Task: estimate the PBEsol result for TiW2C2 (Immm) (on the lattice of TiV2C2).
Answer: electron-phonon coupling parameter 0.690 and 300 K electron mean free path 3.941 nm

Q: What does PBEsol give for AuSb (Cmcm, orthorhombic)?
A: The electron-phonon coupling parameter is 0.458 and the 300 K electron mean free path is 10.05 nm.

Q: What does r²SCAN give for Al2Ir2NiTa3Zn (Amm2, orthorhombic) (remark: doubtful)?
A: The electron-phonon coupling parameter is 0.770.

Q: What does PBEsol give for Zr6GaSb (Pm-3) (remark: doubtful)?
A: The electron-phonon coupling parameter is 1.152 and the 300 K electron mean free path is 1.183 nm.

Q: What does PBEsol give for CNZr2 (Pmma, orthorhombic)?
A: The electron-phonon coupling parameter is 0.719 and the 300 K electron mean free path is 4.501 nm.

Task: estimate the r²SCAN result for TaNbNi (Ima2).
Answer: electron-phonon coupling parameter 0.653 and 300 K electron mean free path 2.203 nm

Q: What does r²SCAN give for Cu4NiRu (P4/mmm, tetragonal) (remark: doubtful)?
A: The electron-phonon coupling parameter is 0.611.

Task: estimate the r²SCAN result for AlOSc3 (Cmmm, orthorhombic).
Answer: electron-phonon coupling parameter 0.267 and 300 K electron mean free path 5.664 nm

Q: What does PBEsol give for Ag2InY (Fm-3m, cubic)?
A: The electron-phonon coupling parameter is 0.400 and the 300 K electron mean free path is 8.064 nm.

Q: What does r²SCAN give for CHf2N2Ti2 (Imm2, orthorhombic)?
A: The electron-phonon coupling parameter is 0.748 and the 300 K electron mean free path is 3.006 nm.

Q: What does r²SCAN give for AuInPd (C2/m, monoclinic)?
A: The electron-phonon coupling parameter is 0.529 and the 300 K electron mean free path is 7.873 nm.

Task: estimate the r²SCAN result for MgAgInAl (Cm).
Answer: electron-phonon coupling parameter 0.312 and 300 K electron mean free path 17.62 nm